DFT results

* tetragonal Ni4Si in I4/m, (1 1 0) surface plane, slab thickness = 3.8 Å: r²SCAN+rVV10 (remark: doubtful: the average over energy may be far from the value at the Fermi level itself, and can even change the other way) near-Fermi-level density of states (DOS, window half-width ≈ 0.2 eV) 1.909 states/eV per atom
* Ga2AsSb in P21, (100) surface, 11.4 Å film: r²SCAN+SOC (remark: doubtful: it includes the strain energy of another functional's geometry) E_surf 0.2 J m-2
* orthorhombic AgCu2PS4 in Pmn21, substitutional Te on the S site (site 2 of 3), 1 out of 16: mTASK calculated largest spacing between adjacent energy levels near the Fermi level 2.122 eV, calculated HOMO-LUMO gap 2.122 eV
* monoclinic TiSnTaS6 in Cm, sheet, 2 ML: rVV10 near-Fermi-level density of states (DOS, window half-width ≈ 0.2 eV) 0.305 states/eV per atom
* Y4Se3O2 in C2/m, Te substituting for Se (6-fold site), 1 in 9: r2SCAN substitution energy 1.6 eV
* orthorhombic V3AsN in Cmcm, (1 1 0) surface plane, slab thickness = 5.9 Å: HSEsol near-Fermi-level density of states (DOS, window half-width ≈ 0.2 eV) 0.520 states/eV per atom
* rhombohedral SrPtO3 in R-3, (11-20) surface plane, slab thickness = 11.1 Å: HSE06 E_surf 1.1 J m-2
* monoclinic LaRuSn in C2/m, neutral interstitial Ru, vs. pure elements, 36 atoms/cell: rev-vdW-DF2 (remark: doubtful: it includes the strain energy of another functional's geometry) defect formation enthalpy ΔH_f 2.2 eV
* monoclinic BaSi2 in C2/m, (0 1 0) surface plane, slab thickness = 10.4 Å: r2SCAN near-Fermi-level density of states (DOS, window half-width ≈ 0.2 eV) 0.224 states/eV per atom
* Ag2CdGeSe2Te2 in P1: HSE06 calculated bandgap 0.8 eV
* trigonal BaMg2FeH8 in P-3m1, (10-10) surface plane, slab thickness = 3.9 Å: MS2 electron affinity χ 1.7 eV
* tetragonal Nb5Ga3 in I4/mcm, (1 0 1) surface plane, slab thickness = 6.8 Å: HSE06 calculated bandgap 0.0 eV [lab value: bulk Nb5Ga3 (tetragonal, I4/mcm): band gap = 0 eV (a metal, no gap)]
* orthorhombic BaMgO2 in Pnma, (0 0 1) surface plane, slab thickness = 6.0 Å: PBEsol calculated bandgap 2.7 eV
* monoclinic TiMo3S5Se3 in Cm: HSE06+D3(BJ) near-Fermi-level density of states (DOS, window half-width ≈ 0.4 eV) 0.164 states/eV per atom
* monoclinic Ir3PtGe4 in Pm, neutral vacant Ir site (site 1 of 3), calculated in a cell of 32 atoms: BLYP near-Fermi-level density of states (DOS, window half-width ≈ 0.4 eV) 0.321 states/eV per atom
* rhombohedral Ta2Co3Au2 in R-3m, (0001) surface plane, slab thickness = 13.3 Å: r2SCAN (remark: doubtful: the reference from which the result counts may be unsound) E_surf 1.0 J m-2
* orthorhombic KCNS in Pbcm, (0 1 0) surface plane, slab thickness = 9.9 Å: HSE06@PBE calculated bandgap 5.3 eV
* tetragonal WRhPt in I4mm, (1 0 0) surface plane, slab thickness = 6.9 Å: MS-PBEl (remark: doubtful: it includes the strain energy of another functional's geometry) E_surf 2.9 J m-2
* rhombohedral Ga3B2P3Sb2 in R3m: r2SCAN enthalpy of formation 0.0 eV per atom
* Zr4FeAg, (110) film, approximately 9 Å thick, with Hf on the outermost Zr sites: PBEsol vacuum work function 3.4 eV
* hexagonal In2Se in P63/mmc, substitutional Pb on the In site, 1 out of 16: r²SCAN+SOC near-Fermi-level density of states (DOS, window half-width ≈ 0.4 eV) 0.327 states/eV per atom
* IrSnS4 in C2/m, sheet, 4 layers: HSE06+D3(BJ) near-Fermi-level density of states (DOS, window half-width ≈ 0.2 eV) 0.452 states/eV per atom
* tetragonal PtPd3Au2 in P4/mmm, neutral Pt antisite on the Au site, vs. pure elements, 24 atoms/cell: r2SCAN defect formation enthalpy ΔH_f 0.2 eV
* Fe4Ni, (10-11) film, about 8 Å thick ({733} on the underlying cubic axes), with Cu for the outermost Fe: GAM near-Fermi-level density of states (DOS, window half-width ≈ 0.2 eV) 0.899 states/eV per atom, degree of spin polarisation around E_F -69.30 %, maximum local spin moment 2.941 μ_B
* hexagonal InSn3 in P63/mmc, (0001) surface plane, slab thickness = 8.2 Å: optPBE-vdW vacuum work function 3.9 eV
* orthorhombic La5Pt2Sn in Fmmm, substitutional Sr on the La site (3-fold site), 1 out of 20: HSE06 near-Fermi-level density of states (DOS, window half-width ≈ 0.4 eV) 0.752 states/eV per atom
* rhombohedral Ba8RhPt3 in R-3m, neutral vacant Ba site (next to 2 Pt and 1 Rh), calculated in a cell of 24 atoms: r2SCAN mean radial displacement of the defect's first coordination shell (positive outward) 0.146 Å, largest atomic shift in the host crystal 0.389 Å
* monoclinic Co3NiCu6 in C2: EAM (force field) shear sound speed (polycrystalline) 2.597 km/s, Debye temperature Θ_D from the average sound velocity 382.3 K
* Zr3MoRu2Si3 in Cm, Ta substituting for Zr (site 1 of 2), 1 in 9: r2SCAN substitution energy 0.7 eV
* hexagonal MgMnZn4Se6 in P-6: PBEsol magnetic moment per atom 0.4 μB per atom
* monoclinic CrTi2NbN4 in P2/m, substitutional Hf on the Nb site, 1 out of 4: r²SCAN+rVV10 near-Fermi-level density of states (DOS, window half-width ≈ 0.4 eV) 0.374 states/eV per atom, degree of spin polarisation around E_F 1.28 %, net spin magnetic moment per cell 9.022 μ_B, maximum local spin moment 2.331 μ_B
* hexagonal Ga2AlSb3 in P63mc: PBEsol average volume per atom 29 Å^3/atom